DFT results

## HfTi5N6 (space group C2/m), +0.8% biaxial strain in the (010) plane
LDA results
a: 9.997 Å
b-axis lattice constant: 2.984 Å
unit-cell parameter c: 8.535 Å
crystallographic density Dx: 7.238 g/cm³
nearest-neighbor distance averaged over all atoms: 2.088 Å
minimum first-shell distance around Hf: 2.163 Å

## orthorhombic CdSiO3 (space group Pmn21, #31), at 2 GPa
PBE results
a: 3.010 Å
b-axis lattice constant: 3.951 Å
unit-cell parameter c: 10.65 Å
crystallographic density Dx: 4.943 g/cm³
nearest-neighbor distance averaged over all atoms: 1.743 Å
closest interatomic contact involving cadmium: 2.139 Å
expt.: CdSiO3 (rhombic) at ambient pressure: density 4.93 g/cm³

## orthorhombic Nb2CN (space group Imma, #74)
r2SCAN results
a: 6.305 Å
b-axis lattice constant: 8.912 Å
unit-cell parameter c: 6.289 Å
crystallographic density Dx: 7.963 g/cm³
nearest-neighbor distance averaged over all atoms: 2.187 Å

## Mg2CdAsP (space group Pmm2), -3.6% uniaxial strain along [010]
PBEsol results
a: 3.856 Å
b-axis lattice constant: 3.717 Å
unit-cell parameter c: 20.91 Å
crystallographic density Dx: 4.436 g/cm³
nearest-neighbor distance averaged over all atoms: 2.643 Å
minimum first-shell distance around As: 2.675 Å

## rhombohedral InAl4N5 (space group R-3m, #166), -0.75% biaxial strain in the (0001) plane
PBEsol results
a: 2.924 Å
unit-cell parameter c: 36.52 Å
crystallographic density Dx: 5.395 g/cm³
nearest-neighbor distance averaged over all atoms: 2.057 Å
minimum first-shell distance around In: 2.247 Å
longest In bond length in the first coordination shell: 2.247 Å

## Ti2Nb2CN3 (space group Pmmm), +1% biaxial strain in the (100) plane
PBEsol results
a: 3.035 Å
b-axis lattice constant: 4.354 Å
unit-cell parameter c: 6.195 Å
crystallographic density Dx: 6.807 g/cm³
nearest-neighbor distance averaged over all atoms: 2.156 Å
minimum first-shell distance around Nb: 2.135 Å

## rhombohedral PtNiTe2 (space group R3m, #160), +1.5% biaxial strain in the (0001) plane
PBE+D3(BJ) results
a: 3.939 Å
unit-cell parameter c: 18.60 Å
crystallographic density Dx: 10.14 g/cm³
nearest-neighbor distance averaged over all atoms: 2.555 Å
minimum first-shell distance around Pt: 2.603 Å
longest Pt bond length in the first coordination shell: 2.625 Å

## tetragonal Sr3CrO5 (space group I4/mcm, #140)
PBE+U results
a: 6.957 Å
unit-cell parameter c: 11.42 Å